{"compound": "Sr3Cd2Sb2F4", "space_group": "I4/mmm", "method": "r2SCAN+rVV10", "volume [Å³/atom]": 21}
{"compound": "ScTaB3", "space_group": "Cmcm", "method": "r2SCAN", "volume [Å³/atom]": 10}